Computed values

N substituting for S in WMoS4 (No. 187) (site 2h at 1/3 2/3 0.13, in the growth that favours it most) was studied in r2SCAN+rVV10 with HSE06 band edges, where its formation energy with the Fermi level at midgap equals 1.10 eV. The complex formed by C substituting for O and Ca substituting for Ga in beta-gallium sesquioxide (No. 12) was studied in PBE0 (remark: the host may rearrange around C_O–Ca_Ga(+1); the host may rearrange around C_O(+2)), where its Eb (positive = bound) for C_O^{••} + Ca_Ga′ -> (C_O–Ca_Ga)^{•} equals 1.08 eV. A randomly mixed alloy of (Ni0.75Mg0.25)2V2O7 (No. 14) was studied in r2SCAN+U, where its mean magnitude of ms(Ni) inside atomic spheres equals 1.68 Bohr magnetons. Within r2SCAN+rVV10, germanium diarsenide (No. 55) is found to have an out-of-plane distance between a layer's outermost nuclei of 6.00 Å, a bulk layer spacing d of 7.50 Å and a closest atomic contact between neighboring layers of 3.27 Å. Within HSE06, Sn on Bi's site in Bi2Ti2O7 (C2/m) is found to have a (+/-) CTL above the VBM of 2.57 eV and a (+/-) CTL below the CBM of 1.29 eV. a Ba2SrWO6(01-12) slab (No. 148) (O termination above 2 Ba, from the bulk band edges) was studied in HSE06, where its E_vac − E_CBM equals 0.6 eV. Al on Hf's site in Y4Hf3O12 (P-1) (site 2i at 0.49 0.99 0.75) was studied in HSE06, where its (0/-) CTL above the VBM equals 1.28 eV and its (0/-) CTL below the CBM equals 4.84 eV. Within r2SCAN+rVV10, a Cd2TeSe(10-12) slab (No. 156) (half a plane of Se termination above Cd, from the bulk band edges) is found to have an E_vac − E_CBM of 5.5 eV. Within HSE06, Ag on Ba's site in BaYAgSe3 (Cmcm) is found to have a (0/-) CTL above the VBM of 0.03 eV and a (0/-) CTL below the CBM of 2.04 eV. The (001) surface of Mg4VN4 (P-1) (ending in half a plane of Mg over N, from the bulk band edges) was studied in HSE06, where its E_vac − E_CBM equals 3.7 eV. a Li4UO5(110) slab (No. 87) (Li termination above O, from the bulk band edges) was studied in HSE06, where its E_vac − E_CBM equals 2.6 eV. Within r2SCAN+rVV10 with HSE06 band edges, a H vacancy defect in C5H5AgClN3O3 (No. 18) (site 4c at 0.26 0.53 0.7) is found to have a no. of unpaired e⁻ (charge 0) of 1 and a no. of unpaired e⁻ (charge -1) of 0.00.